Computed values

compound	space group	system	theory	remark	result
WSSe	#164	biaxially strained by -1.6% in the (0001) plane	rev-vdW-DF2	-	strain energy 8.713 meV atom⁻¹; mean in-plane stress σ_∥ (positive = tensile) -4.349 GPa
rocksalt burnt lime	-	-3% biaxial (111) strain at constant perpendicular cell length	r2SCAN meta-GGA	-	strain energy 24.89 meV atom⁻¹; mean in-plane stress σ_∥ (positive = tensile) -9.785 GPa
15R-zinc monosulfide	#160	biaxially strained by -0.8% in the (0001) plane	Stillinger-Weber (force field)	-	strain energy 0.923 meV atom⁻¹; mean in-plane stress σ_∥ (positive = tensile) -0.961 GPa
Ga3In4P3As4	#160	uniaxial strain ∥ [0001]: +3%	PET-OMat-S (machine-learned potential)	-	strain energy 7.413 meV atom⁻¹; σ_uniaxial (tensile > 0) 3.060 GPa
In2Ga2As3Sb	P3m1	-1% biaxial strain in the (0001) plane	r2SCAN meta-GGA	-	strain energy 2.129 meV atom⁻¹; mean in-plane stress σ_∥ (positive = tensile) -1.277 GPa
Al2GaAs2Sb	#119	uniaxial strain ∥ [100]: +2.25%	PET-OMat-S (machine-learned potential)	-	strain energy 3.547 meV atom⁻¹; σ_uniaxial (tensile > 0) 1.937 GPa
Ruddlesden-Popper dibarium stannate	-	biaxially strained by +0.8% in the (001) plane	r2SCAN meta-GGA	-	strain energy 1.295 meV atom⁻¹; mean in-plane stress σ_∥ (positive = tensile) 1.545 GPa
Zn4TiZr	#216	+2.25% biaxial (001) strain at constant perpendicular cell length	PET-OMat-S (machine-learned potential)	-	strain energy 11.26 meV atom⁻¹; mean in-plane stress σ_∥ (positive = tensile) 4.708 GPa
MgCdSTe	P3m1	-0.5% uniaxial strain along [0001]	PBEsol+D3(BJ)	-	strain energy 0.106 meV atom⁻¹; σ_uniaxial (tensile > 0) -0.242 GPa
wurtzite CdS	P63mc	+1.5% uniaxial strain along [1-100], other dimensions held	GGA-PBEsol	-	strain energy 1.433 meV atom⁻¹; σ_uniaxial (tensile > 0) 1.266 GPa
In5As4Sb	#160	uniaxially strained by +1.5% along [11-20], zero transverse strain	GFN1-xTB (tight binding)	-	strain energy -0.553 meV atom⁻¹; σ_uniaxial (tensile > 0) 1.571 GPa
2H-gallium monophosphide	-	biaxially strained by +3.6% in the (10-10) plane	PBEsol+D3(BJ)	-	strain energy 28.51 meV atom⁻¹; mean in-plane stress σ_∥ (positive = tensile) 6.057 GPa
Al3GaInN5	#160	+3% biaxial (0001) strain at constant perpendicular cell length	r2SCAN meta-GGA	-	strain energy 27.86 meV atom⁻¹; mean in-plane stress σ_∥ (positive = tensile) 12.27 GPa
GeSiC2	P-6m2	-0.5% uniaxial strain along [11-20]	rev-vdW-DF2	-	strain energy 0.518 meV atom⁻¹; σ_uniaxial (tensile > 0) -2.107 GPa
AlGaBeSe4	#82	biaxially strained by -0.8% in the (001) plane	WC	-	strain energy 0.760 meV atom⁻¹; mean in-plane stress σ_∥ (positive = tensile) -0.627 GPa
AlSiP	P3m1	-4.5% uniaxial strain along [0001], other dimensions held	r2SCAN meta-GGA	-	strain energy 25.84 meV atom⁻¹; σ_uniaxial (tensile > 0) -9.131 GPa
Al2In5As4P3	#160	sheared by +6.75% between the [1-100] and [0001] axes	DFT-LDA	-	strain energy 10.77 meV atom⁻¹; τ 2.080 GPa
WMoNaK3O8	#156	uniaxial strain ∥ [11-20]: +1%	MACE-MPA-0 (machine-learned potential)	doubtful: the cells may differ in a second way, such as a distortion that only some of them made, so their differences needn't come from the stated change	strain energy -1.615 meV atom⁻¹; σ_uniaxial (tensile > 0) -0.615 GPa
Au2AsPO8	C2	+3.6% uniaxial strain along [010], other dimensions held	GGA-PBEsol	-	strain energy 1.376 meV atom⁻¹; σ_uniaxial (tensile > 0) 0.806 GPa
Ba3As2P4N8O6	P-1	+2.4% uniaxial strain along [001], other dimensions held	GGA-PBEsol	-	strain energy 4.526 meV atom⁻¹; σ_uniaxial (tensile > 0) 4.348 GPa
LiGaSeS	I212121	+0.75% biaxial strain in the (001) plane	GGA-PBEsol	-	strain energy 0.291 meV atom⁻¹; mean in-plane stress σ_∥ (positive = tensile) 0.290 GPa
zinc indium selenide	#111	+2% biaxial (001) strain at constant perpendicular cell length	r2SCAN+D4	-	strain energy 5.931 meV atom⁻¹; mean in-plane stress σ_∥ (positive = tensile) 1.687 GPa
β-cristobalite silicon(IV) oxide	#122	sheared by +1.2% between the [110] and [001] axes	MS2	-	strain energy 0.166 meV atom⁻¹; τ 0.284 GPa
Si3CSn2	#44	biaxially strained by +0.75% in the (100) plane	PET-OMAD-S (machine-learned potential)	-	strain energy 0.983 meV atom⁻¹; mean in-plane stress σ_∥ (positive = tensile) 1.028 GPa
CdHgZn2Se4	P-42m	+3% shear strain between [110] and [001]	GGA-PBEsol	-	strain energy 2.039 meV atom⁻¹; τ 0.865 GPa
Fe2Pb2OS2F2	#139	-3% biaxial (001) strain at constant perpendicular cell length	PET-OMat-S (machine-learned potential)	-	strain energy 22.14 meV atom⁻¹; mean in-plane stress σ_∥ (positive = tensile) -7.309 GPa
YSH	#187	biaxially strained by -1.6% in the (11-20) plane	GGA-PBEsol	-	strain energy 5.676 meV atom⁻¹; mean in-plane stress σ_∥ (positive = tensile) -3.886 GPa
TiZr2HfO8	#121	+2% biaxial (001) strain at constant perpendicular cell length	r2SCAN meta-GGA	-	strain energy 15.47 meV atom⁻¹; mean in-plane stress σ_∥ (positive = tensile) 10.79 GPa
4H-Ag	P63/mmc	+1.2% uniaxial strain along [11-20]	GFN1-xTB (tight binding)	-	strain energy 0.410 meV atom⁻¹; σ_uniaxial (tensile > 0) 0.621 GPa
beta-tungsten diphosphide	-	+2% biaxial (100) strain at constant perpendicular cell length	MACE-MPA-0 (machine-learned potential)	-	strain energy 17.07 meV atom⁻¹; mean in-plane stress σ_∥ (positive = tensile) 8.802 GPa
In2AlP2As	P3m1	-3% biaxial strain in the (0001) plane	GFN1-xTB (tight binding)	-	strain energy 17.34 meV atom⁻¹; mean in-plane stress σ_∥ (positive = tensile) -3.850 GPa
NbCsNa2O4	#121	biaxially strained by -1% in the (001) plane	DFT-LDA	-	strain energy 1.169 meV atom⁻¹; mean in-plane stress σ_∥ (positive = tensile) -1.125 GPa